First-principles data

Ru<sub>2</sub>Sn<sub>13</sub> intermetallic (P-1) was studied in r²SCAN, where its average atomic basin volume of ruthenium from Bader analysis equals 20.6 Å3 and its average atomic basin volume of tin from Bader analysis equals 26.3 Å3. Ag<sub>2</sub>Zn<sub>2</sub>Ga<sub>5</sub> intermetallic (P-1) was studied in r²SCAN, where its average atomic basin volume of silver from Bader analysis equals 19.1 Å3, its average atomic basin volume of zinc from Bader analysis equals 15.5 Å3 and its average atomic basin volume of gallium from Bader analysis equals 17.3 Å3. Ti<sub>2</sub>W intermetallic (P-3m1) was studied in r²SCAN, where its average atomic basin volume of titanium from Bader analysis equals 11.6 Å3 and its average atomic basin volume of tungsten from Bader analysis equals 25.7 Å3. Within r²SCAN, the magnesium palladium antimonide MgPd<sub>6</sub>Sb (P4/mmm) is found to have an average atomic basin volume of magnesium from Bader analysis of 5.5 Å3, an average atomic basin volume of palladium from Bader analysis of 17.2 Å3 and an average atomic basin volume of antimony from Bader analysis of 16.6 Å3. the zirconium ruthenium germanide Zr<sub>2</sub>RuGe<sub>2</sub> (C2/m) was studied in r²SCAN, where its average atomic basin volume of zirconium from Bader analysis equals 15.4 Å3, its average atomic basin volume of ruthenium from Bader analysis equals 19.1 Å3 and its average atomic basin volume of germanium from Bader analysis equals 19.6 Å3. Within r²SCAN, Hf<sub>2</sub>TiPd<sub>2</sub>Cu<sub>2</sub>As<sub>4</sub> (Pm) is found to have an average atomic basin volume of hafnium from Bader analysis of 13.8 Å3, an average atomic basin volume of titanium from Bader analysis of 11.0 Å3, an average atomic basin volume of palladium from Bader analysis of 18.3 Å3, an average atomic basin volume of copper from Bader analysis of 12.9 Å3 and an average atomic basin volume of arsenic from Bader analysis of 21.4 Å3. Within r²SCAN, the titanium ruthenium arsenide Ti<sub>6</sub>RuAs<sub>2</sub> (P-62m) is found to have an average atomic basin volume of titanium from Bader analysis of 11.9 Å3, an average atomic basin volume of ruthenium from Bader analysis of 25.4 Å3 and an average atomic basin volume of arsenic from Bader analysis of 23.7 Å3. Within r²SCAN+rVV10, CsCuScTe3 (P21/m) is found to have an average atomic basin volume of cesium from Bader analysis of 38.4 Å3, an average atomic basin volume of copper from Bader analysis of 15.0 Å3, an average atomic basin volume of scandium from Bader analysis of 11.6 Å3 and an average atomic basin volume of tellurium from Bader analysis of 42.7 Å3. Within r²SCAN, BaSi<sub>4</sub>O<sub>9</sub> (P-6c2) is found to have an average atomic basin volume of barium from Bader analysis of 25.0 Å3, an average atomic basin volume of silicon from Bader analysis of 2.7 Å3 and an average atomic basin volume of oxygen from Bader analysis of 14.9 Å3. Within r²SCAN, the calcium cadmium oxide CaCd<sub>4</sub>O<sub>5</sub> (I4/m) is found to have an average atomic basin volume of calcium from Bader analysis of 11.1 Å3, an average atomic basin volume of cadmium from Bader analysis of 14.1 Å3 and an average atomic basin volume of oxygen from Bader analysis of 12.8 Å3. Within r²SCAN, beta-PbO<sub>2</sub> is found to have an average atomic basin volume of lead from Bader analysis of 14.0 Å3 and an average atomic basin volume of oxygen from Bader analysis of 14.2 Å3. IrPd<sub>2</sub>Sn<sub>4</sub> intermetallic (R-3m) was studied in r²SCAN, where its average atomic basin volume of iridium from Bader analysis equals 22.6 Å3, its average atomic basin volume of palladium from Bader analysis equals 20.2 Å3 and its average atomic basin volume of tin from Bader analysis equals 20.9 Å3.